Simulation summary

We ran r2SCAN on YPd2Al (P63/mmc, #194) (under 6 GPa) and found that its lowest optical phonon at the zone centre (negative if imaginary) is 81.47 cm⁻¹.
When L12 MnZn3 (Pm-3m, #221) is calculated with MACE-MPA-0 (machine-learned potential) (remark: not the ground state), the lowest optical phonon at the zone centre (negative if imaginary) is 126.4 cm⁻¹.
We ran MACE-MPA-0 (machine-learned potential) on DyMn2Si2 (I4/mmm, #139) and found that its lowest optical phonon at the zone centre (negative if imaginary) is 121.1 cm⁻¹.
We ran PBEsol on NaBaAgSnS4 (I-4, #82) (under 1 GPa) and found that its lowest optical phonon at the zone centre (negative if imaginary) is 35.64 cm⁻¹, its mean electronic relative permittivity is 6.159, its long-wavelength refractive index (mean over directions) is 2.482 and its birefringence (extraordinary less ordinary index) is -0.145.